{"compound": "α-cristobalite SiO₂(101) slab with single (Q3) silanols at a coverage of 4.9 nm⁻²", "system": "O atom (in a molecule with no bond to the surface; bonded to C; accepting 2 H bonds from O) of intact adsorbed butanal, adsorption density 0.61 nm⁻²", "method": "PBEsol ΔSCF on r²SCAN+rVV10 geometries", "remark": "its lab check passed, but had no case like this; at best metastable, as a reacted form is lower", "binding energy Eb of the oxygen 1s level with respect to the vacuum level of the surface without adsorbates (calibrated to one measured line) [eV]": 538.79, "O 1s relative binding energy (substrate line set to zero) [eV]": 0.85}
{"compound": "amorphous Al2O3 with 7.2 OH per nm²", "system": "surface O atom (bonded to H and Al, and to Ti of the adsorbate; 0.7 Å below the adsorbate-free surface's top heavy atom) beside intact adsorbed TiBr4, coverage 0.90 per nm²", "method": "PBEsol ΔSCF on r²SCAN+rVV10 geometries", "remark": "its lab check passed, but had no case like this; one small patch, and a learned potential made the glass; the surface is metastable, as it has a lower form; partly dissociated, with a bond stretched by over 18%; a bond of the surface opens", "binding energy Eb of the oxygen 1s level with respect to the vacuum level of the surface without adsorbates (calibrated to one measured line) [eV]": 536.81, "O 1s relative binding energy (substrate line set to zero) [eV]": 0.77}
{"compound": "hydroxylated (-111) surface of monoclinic ZrO₂ with 4.5 bridging OH groups per nm²", "system": "surface O atom (bonded to H and Zr, and to Si of the adsorbate; donating an H bond to Cl; 0.4 Å above the adsorbate-free surface's top heavy atom) beside reacted Si(nPr)Cl3 (split into C3H7Cl2Si (on O and Zr) and Cl (on Zr)), adsorption density 0.75 nm⁻²", "method": "r²SCAN ΔSCF on r²SCAN+rVV10 geometries", "remark": "its lab check passed, but had no case like this; other products may be lower", "binding energy Eb of the oxygen 1s level with respect to the vacuum level of the surface without adsorbates (calibrated to one measured line) [eV]": 537.14, "O 1s relative binding energy (substrate line set to zero) [eV]": 2.48, "initial-state contribution to the substrate-referenced oxygen 1s binding-energy shift [eV]": 1.38, "final-state relaxation term in BE(O 1s) − BE(substrate O 1s) [eV]": 1.10}
{"compound": "sandwich of non-crystalline Al₂O₃ between molybdenum (110) slabs enriched in oxygen by 6.2 atoms per nm²", "system": "O atom (bonded to 2 Al at 1.73 to 1.84 Å and 1 Mg at 1.93 Å; bonded to the added Mg; 3.8 Å into the amorphous Al2O3 from the electrode's outer plane) at Mg on Al's site (2.5 Å into the amorphous Al2O3 from the electrode's outer plane) in a stack", "method": "LAK ΔSCF on r²SCAN geometries", "remark": "atoms' shifts narrowly missed their lab check; one small model of the interface; the stack has a lower, rebuilt form; the oxide's binding energies are probably too high", "O 1s CEBE (zero at EF, scale calibrated to one measured line) [eV]": 530.88}
{"compound": "bare monoclinic HfO2(001)", "system": "surface O atom (bonded to 3 Hf; 2.5 Å below the adsorbate-free surface's top heavy atom) beside reacted H2O (split into OH (on Hf) and H (on O)), coverage 0.95 per nm²", "method": "r²SCAN ΔSCF on r²SCAN+rVV10 geometries", "remark": "its lab check passed, but had no case like this; the surface is metastable, as it has a lower form; other products may be lower", "binding energy Eb of the oxygen 1s level with respect to the vacuum level of the surface without adsorbates (calibrated to one measured line) [eV]": 535.74, "O 1s relative binding energy (substrate line set to zero) [eV]": -0.30, "initial-state contribution to the substrate-referenced oxygen 1s binding-energy shift [eV]": -0.24, "final-state relaxation term in BE(O 1s) − BE(substrate O 1s) [eV]": -0.06}
{"compound": "Mo(110), with half a layer of O in threefold hollows (2×1)", "system": "O atom (in OH; bonded to H, and to 3 Mo of the surface; one of 2 alike) of reacted H2O2 (split into 2 × OH (on Mo)), coverage 0.89 per nm²", "method": "r²SCAN ΔSCF on r²SCAN+rVV10 geometries", "remark": "other products may be lower", "oxygen 1s electron binding energy below the Fermi level after calibration against a single experimental peak [eV]": 532.11}
{"compound": "bare Si(100) in the p(2×2) buckled-dimer reconstruction", "system": "O atom (bonded to C) of intact adsorbed COS, adsorption density 0.85 nm⁻²", "method": "r²SCAN ΔSCF on r²SCAN+rVV10 geometries", "remark": "its lab check passed, but had no case like this; partly dissociated, with a bond stretched by over 18%; less sure, as electrons probably drifted into a level that the hole pulls down", "binding energy Eb of the oxygen 1s level with respect to the vacuum level of the surface without adsorbates (calibrated to one measured line) [eV]": 536.26}
{"compound": "(2×2)-O/Ru(0001) (0.25 ML, hcp hollow)", "system": "O atom (bonded to Ru) of intact adsorbed RuO4, adsorption density 0.99 nm⁻²", "method": "PBEsol ΔSCF on r²SCAN+rVV10 geometries", "remark": "its lab check passed, but had no case like this; partly dissociated, with a bond stretched by over 18%; at best metastable, as a reacted form is lower", "oxygen 1s electron binding energy below the Fermi level after calibration against a single experimental peak [eV]": 529.88}
{"compound": "clean Al(111)", "system": "O atom (in CO; bonded to C) of the adsorbed product of the step Ru(dmbd)(CO)3 → Ru(dmbd)(CO)2* + CO* (dmbd = 2,3-dimethylbutadiene), adsorption density 0.91 nm⁻²", "method": "PBEsol ΔSCF on r²SCAN+rVV10 geometries", "remark": "its lab check passed, but had no case like this; the product may have lower forms", "oxygen 1s electron binding energy below the Fermi level after calibration against a single experimental peak [eV]": 532.59}
{"compound": "non-crystalline InGaZnO₄ carrying 6.9 OH per nm² of surface", "system": "O atom (bonded to 2 O) of intact adsorbed O3, adsorption density 0.86 nm⁻²", "method": "HSE06 ΔSCF on r²SCAN+rVV10 geometries", "remark": "its lab check passed, but had no case like this; one small patch, and a learned potential made the glass; the surface is metastable, as it has a lower form; a bond of the surface opens; less sure, as electrons probably drifted into a level that the hole pulls down", "binding energy Eb of the oxygen 1s level with respect to the vacuum level of the surface without adsorbates (calibrated to one measured line) [eV]": 539.80, "O 1s relative binding energy (substrate line set to zero) [eV]": 5.26}
{"compound": "TiSi₂(001) (Strukturbericht C54, clean surface)", "system": "O atom (in OH; bonded to H, and to Ti of the surface; accepting an H bond from O) of reacted H2O2 (split into OH (on Ti) and OH (on Si and Ti)), adsorption density 0.64 nm⁻²", "method": "r²SCAN ΔSCF on r²SCAN+rVV10 geometries", "remark": "its lab check passed, but had no case like this; the thin slab distorts; the surface is metastable, as it has a lower form; other products may be lower", "oxygen 1s electron binding energy below the Fermi level after calibration against a single experimental peak [eV]": 531.36}